## tetragonal CSe2 [#136], relaxed from P42/mnm
rVV10 results
volume: 29.4 Å³ per atom